DFT results

SrPtCuAl5 in Imm2 by rev-vdW-DF2 -> average DOS within approximately ±0.2 eV of the Fermi level 0.272 states/eV per atom
VCu2 in P6/mmm by MACE-MPA-0 (machine-learned potential) -> bulk modulus 148 GPa
YGeS in P4/nmm, (101)-oriented surface, 6.9 Å film by LDA -> conduction band minimum below the vacuum level 4.40 eV
HfRhAl in Pnma by PBEsol -> Debye characteristic temperature from elastic data 268.4 K
RbLiCl2 in Cmcm, (100) surface, 10.2 Å film by HSEsol -> computed lowest direct bandgap 5.868 eV
AgIn5S4Se4 in P-42m, neutral Cu interstitial, 28-atom cell, from the pure elements by AM05 (remark: doubtful: it includes the strain energy of another functional's geometry) -> formation enthalpy 0.36 eV
orthorhombic KCNS, (010)-oriented surface, 13.1 Å film by revTPSS -> conduction band minimum below the vacuum level 1.64 eV
TiMo3Se5Te3 in P1, neutral selenium self-interstitial, 24-atom cell by MS-PBEl -> average DOS within approximately ±0.4 eV of the Fermi level 0.354 states/eV per atom
Au3GaAl2 in P21/m, neutral gold on the gallium site, 24-atom cell by r²SCAN -> average DOS within approximately ±0.4 eV of the Fermi level 0.270 states/eV per atom
Fe3Ga2 in R-3m, (11-20)-oriented surface, 8.1 Å film by HSE06 (remark: doubtful: the cells may be in different spin or electronic states, so their differences needn't come from the stated change) -> workfunction 4.64 eV
MgCdZn2TeSe3 in Pm by PBEsol -> energy of mixing ΔE_mix (reference states: MgCdZn2Te4 and MgCdZn2Se4, both in space group R3m) 34.23 meV atom⁻¹
GeClBr in Pmn21, Sb substituting for Ge, 1 in 8 by rev-vdW-DF2 (remark: doubtful: it relaxed to a cell whose proportions differ from the given one's by over 8%) -> net spin magnetisation per cell 0.332 Bohr magnetons, max. atomic spin moment ms 0.076 Bohr magnetons